ordered Cd0.6Zn0.4Te [Imm2] was studied in PET-OMat-S (machine-learned potential), where its bulk modulus equals 37 GPa.
Within PBEsol, SrZrO2 [R3m] is found to have a bulk modulus of 76 GPa.
Within PET-OMat-S (machine-learned potential), Hf2Ti2C3N [R-3m] is found to have a bulk modulus of 244 GPa.
Re2SiGe [P21] was studied in PET-OMat-S (machine-learned potential), where its bulk modulus equals 215 GPa.